Task: estimate the MACE-MPA-0 (machine-learned potential) result for SrBaRu2O6 (space group P4/mmm).
Answer: Voigt–Reuss–Hill shear modulus 58.92 GPa, Young's modulus (Voigt–Reuss–Hill average) 157.9 GPa, C11 225.9 GPa, C12 135.0 GPa, C13 131.9 GPa and C33 232.3 GPa

Q: What does rev-vdW-DF2 give for ScGe2SbS5 (space group P3m1)?
A: The calculated lowest direct bandgap is 0.833 eV.

Q: What does DFT-PBEsol give for CoNiAl2 (space group Pmn21) (lattice parameters set to CoNiSi2 values)?
A: The calculated band gap Eg is 0.00 eV.

Q: What does DFT-PBE give for T1-phase NaNbO3 (space group Cmcm) (remark: doubtful: it includes the strain energy of another functional's geometry)?
A: The formation energy is -2.46 eV per atom.
Measurements on NaNbO3 (Pbcm) find a formation enthalpy of -1315.9 kJ/mol (298 K).

Task: estimate the DFT-PBEsol result for K3BiCl6 (space group Fm-3m).
Answer: formation energy -1.57 eV per atom

Q: What does DFT-r2SCAN give for BN (space group P63/mmc) (NiAs-type starting geometry)?
A: The calculated band gap Eg is 1.51 eV.
As measured, BN (phase not stated) has a band gap of 5.9 eV (298 K).

Task: estimate the WC result for Hf4CN (space group I-4m2) ((001) in-plane biaxial strain of -2.25%).
Answer: density of states within about 0.2 eV of the Fermi energy 0.365 states/eV per atom

Q: What does DFT-PBEsol give for MnGe3SSe3 (space group R3m)?
A: The largest atomic spin magnetic moment is 4.357 μ_B.

Q: What does PET-MAD-S 1.6 (machine-learned potential) give for RhPd2 (space group C2/m)?
A: The atomic volume is 14.5 Å3/atom.

Q: What does DFT (LDA) give for Ti3MoN2 (space group Imm2)?
A: The atomic volume is 11.9 Å3/atom.

Q: What does DFT-PBEsol give for Pb2HfTiS6 (space group Pmm2) (at 6 GPa)?
A: The hole effective mass (harmonic mean over directions) is 0.605 m0.

Q: What does PBE0 give for ordered Ge0.7Si0.3 (space group R3m) (at p = 2 GPa)?
A: The calculated lowest direct bandgap is 1.786 eV.

Task: estimate the DFT-r2SCAN result for an atomically thin sheet of YZrCl2 (remark: doubtful).
Answer: electron work function 4.93 eV

Task: estimate the DFT-PBEsol result for RuRh3Co2 (space group C2/m) (+2.4% (001) biaxial strain, out-of-plane dimension fixed) (remark: doubtful).
Answer: ΔE vs. the undeformed cell 26.66 meV/atom

Task: estimate the DFT-r2SCAN result for WTi2VS8 (space group Cmm2).
Answer: mass per unit volume 4.321 g/cm³, average nearest-neighbor distance 2.333 Å, cell length a 8.195 Å, unit-cell parameter b 8.274 Å, c 6.654 Å and avg. NN distance at the S site (3 neighbors) 2.386 Å

Task: estimate the DFT-PBE result for Li2TaSbO6 (space group R-3).
Answer: static k value 32.3

Task: estimate the CHGNet 0.3.0 (machine-learned potential) result for ScAl3C3 (space group P63/mmc) (+1% uniaxial strain along [0001]).
Answer: lowest zone-center optical phonon frequency (negative if imaginary) -102.3 cm-1

Q: What does MACE-MPA-0 (machine-learned potential) give for Pb2ZrTiO6 (space group Pmm2) ((100) in-plane biaxial strain of +0.5%) (remark: doubtful: it relaxed to a cell whose proportions differ from the given one's by over 8%)?
A: The ΔE vs. the undeformed cell is 0.254 meV/atom and the ⟨σ∥⟩ (tension positive) is 0.544 GPa.

Q: What does DFT-PBE give for Sr3MgNb2O9 (space group P-3m1) (+1% strain along the [11-20] axis, no transverse cell relaxation)?
A: The average nearest-neighbor distance is 2.145 Å, the shortest bond length from Sr to its first coordination sphere is 2.820 Å and the longest Sr bond length in the first coordination shell is 2.913 Å.

Task: estimate the PET-OMat-S (machine-learned potential) result for Al8C3Si3 (space group C2/m).
Answer: formation energy 0.17 eV per atom

Q: What does GLLB-SC give for bronze-phase TiO2 ((001) in-plane biaxial strain of +2.4%) (remark: doubtful)?
A: The hole effective mass (harmonic mean over directions) is 4.292 m0.
In experiments on unstrained TiO2 (anatase, I41/amd), the hole mass is 0.8 m_e.

Task: estimate the DFT (LDA) result for SbP5As6 (space group Cm) (remark: doubtful: it includes the strain energy of another functional's geometry).
Answer: formation energy 0.10 eV per atom

Q: What does DFT-PBEsol give for fcc Ir (space group Fm-3m)?
A: The C44 is 285.0 GPa, the ν (Hill average) is 0.239, the isotropic aggregate VP is 5.603 km/s, the polycrystalline transverse sound velocity is 3.282 km/s and the Debye characteristic temperature from elastic data is 448.9 K.
As measured, it has a C44 of 256 GPa (single crystal, 300 K), a Poisson's ratio of 0.26 (fcc, 293 K), a longitudinal speed of sound of 5380 m/s (fcc, 293 K), a transverse speed of sound of 3050 m/s (fcc) and a Debye temperature of 420 K (low-temperature value).

Task: estimate the HSE06@PBE result for a sheet of Sb2Te3 (+2% uniaxial strain in its plane, at right angles to a shortest lattice vector).
Answer: electron affinity (EA) 3.82 eV